Simulation summary

When the [Ag(NH₂OH)(H₂O)₃]⁺ cation in water (roughly seesaw, singlet, ligand bound by 1 amine N, protonated at O on N; ligand, in any protonation state: hydroxylamine) is calculated with B3LYP-D4/C-PCM with no outer waters, the bond length from Ag to the ligand's amine N is 2.227 Å, the shortest bond length from Ag to water is 2.311 Å and the longest bond length from Ag to water is 2.803 Å.
We ran B3LYP-D4/C-PCM with no outer waters on aqueous [Ag(C2H4NO2)(H2O)3] (distorted seesaw, singlet, ligand bound by 1 amine N; ligand, in any protonation state: glycinate) and found that its bond length from Ag to the ligand's amine N is 2.198 Å, its shortest bond length from Ag to water is 2.254 Å and its longest bond length from Ag to water is 2.786 Å.